{"compound": "KNiF3", "space_group": "I4/mcm", "method": "GGA-PBEsol", "remark": "not the ground state", "density ρ [g/cc]": 4.012, "mean nearest-neighbor separation [Å]": 2.162, "lattice parameter along the a axis [Å]": 5.658, "cell parameter along the c axis [Å]": 8.004, "mean distance between the nickel site and the 6 closest atoms [Å]": 2.001, "experiment": "KNiF3 (perovskite, Pm-3m): density = 3.99 g/cm³"}
{"compound": "In2Ga2AlAs5", "space_group": "C2", "method": "GGA-PBEsol", "density ρ [g/cc]": 5.155, "mean nearest-neighbor separation [Å]": 2.497, "lattice parameter along the a axis [Å]": 5.827, "cell length b [Å]": 29.25, "cell parameter along the c axis [Å]": 5.826, "β (conventional cell) [°]": 90.05}